Simulation summary

Crystal, System, Method, Remark, Log10 of the reverse rate constant in s⁻¹ (250 °C), Log10 of the reaction probability per collision (250 °C)
bare Ru(0001) slab, "reaction Ru(dmbd)(CO)3 → Ru(dmbd)(CO)2* + CO* (Ru(dmbd)(CO)3 = tricarbonyl(2,3-dimethylbutadiene)ruthenium) at a full inhibitor layer of trimethoxy(propyl)silane (bound by Si(nPr)(OMe)3 → SiC6H15O3* + ½ H2; 1.9 per nm²), less one molecule per cell,, 10 Pa gas pressure, 1.57 nm² cell", transition-state theory on rev-vdW-DF2//r2SCAN+rVV10, "not checked against measurements; from a constrained structure, not a true saddle; with estimated vibrations", 10.8, 0.0
bare W(110) slab, "reaction HfCl4 → HfCl3* + Cl* at a full inhibitor layer of 1,3-dimethylimidazol-2-ylidene (bound by IMe → C5H7N2* + ½ H2; 3.4 per nm²), less one molecule per cell,, 10 Pa gas pressure, 1.48 nm² cell", transition-state theory on rev-vdW-DF2//r2SCAN+rVV10, not checked against measurements; with estimated vibrations, 11.3, 0.0